harmonic transition-state theory on r²SCAN+rVV10//rev-vdW-DF2 gives N2O* → N2* + O* on Mo(110) already carrying 10.7 × 10¹⁴ CO/cm² (A = 1.12 nm²) (remark: the same calculation in rev-vdW-DF2 missed its lab check on clean surfaces' barriers; the layer rearranges into a higher form than its reference, and a lower one may exist) a log10 of the reverse reaction rate per site in s⁻¹ at unit coverages and 300 °C of -13.6.

harmonic transition-state theory on optB88-vdW//rev-vdW-DF2 predicts that the reaction Ni(EtCp)2* → Ni(cyclo[C(CHCH3)CHCHCHCH])(EtCp)* + H* on Ni(111) (remark: the same calculation in rev-vdW-DF2 missed its lab check on barriers; an adsorbate's ring lies on the surface, and has nearly left its metal) has a log10 of the reverse reaction rate per site in s⁻¹ at unit coverages and 300 °C of -4.4.